Computed values

A two-dimensional structure of tin(II) oxide (biaxial strain ε∥ = +1%) was studied in DFT-PBEsol, where its energy difference ΔE with respect to the unstrained lattice equals 1.341 meV per atom and its average in-plane stress σ2D (+ tensile, − compressive) equals 0.740 N/m. trigonal Co5Cu (space group P-3m1) ((0001) in-plane biaxial strain of +1.6%, no out-of-plane cell relaxation) was studied in DFT-PBE (remark: doubtful), where its energy difference ΔE with respect to the unstrained lattice equals 8.157 meV per atom. L12 NiPt3 (biaxial ε∥ = -1.2%, (110) plane) was studied in MEAM (force field), where its energy difference ΔE with respect to the unstrained lattice equals 4.347 meV per atom and its half-trace of the in-plane stress tensor (compression negative) equals -4.128 GPa. Within DFT-PBEsol, tetragonal ScInAl2N4 (space group I-4) ((001) in-plane biaxial strain of -3%, no out-of-plane cell relaxation) is found to have an energy difference ΔE with respect to the unstrained lattice of 28.28 meV per atom and a half-trace of the in-plane stress tensor (compression negative) of -12.65 GPa. Within PET-OMat-S (machine-learned potential), orthorhombic MgZnSn4O10 (space group Amm2) (biaxial ε∥ = +1%, (001) plane) is found to have an energy difference ΔE with respect to the unstrained lattice of 1.970 meV per atom and a half-trace of the in-plane stress tensor (compression negative) of 2.273 GPa. trigonal Cd6S3Se2Te (space group P31m) (+1.5% strain applied along the [1-100] axis) was studied in DFT-PBE, where its energy difference ΔE with respect to the unstrained lattice equals 0.742 meV per atom and its uniaxial tensile stress (negative in compression) equals 0.631 GPa. Within DFT-PBE, tetragonal Cu4InAu3Sn4 (space group P4mm) ((001) in-plane biaxial strain of +1.6%, no out-of-plane cell relaxation) (remark: doubtful) is found to have an energy difference ΔE with respect to the unstrained lattice of 4.454 meV per atom. CsAgF3 perovskite (+2.25% strain applied along the [110] axis) was studied in PET-MAD-S 1.6 (machine-learned potential), where its energy difference ΔE with respect to the unstrained lattice equals 0.655 meV per atom and its uniaxial tensile stress (negative in compression) equals 0.522 GPa. Within GFN1-xTB (tight binding), monoclinic SiGe (space group Pm) (+0.8% strain applied along the [010] axis) is found to have an energy difference ΔE with respect to the unstrained lattice of 0.499 meV per atom and a uniaxial tensile stress (negative in compression) of 0.855 GPa. Within PET-OMat-S (machine-learned potential), orthorhombic Ta2Nb2AsP3 (space group Pmm2) (+2.4% strain applied along the [100] axis) is found to have an energy difference ΔE with respect to the unstrained lattice of 6.260 meV per atom and a uniaxial tensile stress (negative in compression) of 5.054 GPa. Within PET-MAD-S 1.6 (machine-learned potential), hexagonal tripotassium phosphide (space group P63/mmc) (+1.8% [1-100]/[0001] shear strain) is found to have an energy difference ΔE with respect to the unstrained lattice of 0.347 meV per atom and a stress in shear of 0.118 GPa. trigonal Sb8Se3Te (space group P3m1) ((0001) in-plane biaxial strain of -3.6%, no out-of-plane cell relaxation) was studied in DFT (r2SCAN), where its energy difference ΔE with respect to the unstrained lattice equals 27.01 meV per atom and its half-trace of the in-plane stress tensor (compression negative) equals -4.430 GPa. Within MACE-MPA-0 (machine-learned potential), orthorhombic Li2CdSiO4 (space group C2221) (uniaxial strain ∥ [001]: +1.5%, transverse dimensions constant) is found to have an energy difference ΔE with respect to the unstrained lattice of 1.088 meV per atom and a uniaxial tensile stress (negative in compression) of 1.872 GPa. trigonal Si6CGe5 (space group P3m1) ((0001) in-plane biaxial strain of +1.6%, no out-of-plane cell relaxation) was studied in DFT-PBE (remark: doubtful), where its energy difference ΔE with respect to the unstrained lattice equals 5.933 meV per atom. Within DFT (r2SCAN), a two-dimensional structure of zirconium chloronitride (uniaxial ΔL/L0 = -1.5% along the in-plane direction orthogonal to a shortest lattice vector) is found to have an energy difference ΔE with respect to the unstrained lattice of 1.869 meV per atom and a uniaxial membrane stress (negative in compression) of -1.961 N/m. Within DFT-PBE, marcasite ferrous disulfide (space group Pnnm) (biaxial ε∥ = +1%, (001) plane) is found to have an energy difference ΔE with respect to the unstrained lattice of 2.748 meV per atom and a half-trace of the in-plane stress tensor (compression negative) of 3.380 GPa. trigonal Sn4SiGe3 (space group P3m1) (+2.4% [0001]/[11-20] shear strain) was studied in PET-OMat-S (machine-learned potential), where its energy difference ΔE with respect to the unstrained lattice equals 1.179 meV per atom and its stress in shear equals 0.557 GPa. trigonal InAl4GaN6 (space group P3m1) (biaxial ε∥ = +2%, (10-10) plane) was studied in PET-OMAD-S (machine-learned potential), where its energy difference ΔE with respect to the unstrained lattice equals 9.817 meV per atom and its half-trace of the in-plane stress tensor (compression negative) equals 6.807 GPa. Within rigid-ion Morse (force field), cubic perovskite barium metatitanate (biaxial ε∥ = -1.5%, (001) plane) is found to have an energy difference ΔE with respect to the unstrained lattice of 3.940 meV per atom and a half-trace of the in-plane stress tensor (compression negative) of -3.358 GPa. Within MACE-MPA-0 (machine-learned potential), Na2Ti2Sb2O (space group I4/mmm) (+1.2% biaxial strain in the (001) plane) is found to have an energy difference ΔE with respect to the unstrained lattice of 2.620 meV per atom and a half-trace of the in-plane stress tensor (compression negative) of 1.657 GPa. Within rigid-ion Morse (force field), SnSi2O6 (space group C2) (+1.2% biaxial strain in the (010) plane) is found to have an energy difference ΔE with respect to the unstrained lattice of 0.912 meV per atom and a half-trace of the in-plane stress tensor (compression negative) of 0.859 GPa. orthorhombic LaMnSi2 (space group Cmcm) (biaxial ε∥ = +2%, (010) plane) was studied in MACE-MPA-0 (machine-learned potential), where its energy difference ΔE with respect to the unstrained lattice equals 6.730 meV per atom and its half-trace of the in-plane stress tensor (compression negative) equals 2.734 GPa. Within rev-vdW-DF2, trigonal Ge2SbAsTe5 (space group P3m1) (-1.6% strain applied along the [1-100] axis) is found to have an energy difference ΔE with respect to the unstrained lattice of 1.436 meV per atom and a uniaxial tensile stress (negative in compression) of -1.179 GPa. Within PET-OMat-S+D3(BJ) (machine-learned potential), CaB6 (space group Pm-3m) (+2.4% biaxial strain in the (110) plane, other dimensions held) is found to have an energy difference ΔE with respect to the unstrained lattice of 11.70 meV per atom and a half-trace of the in-plane stress tensor (compression negative) of 7.373 GPa.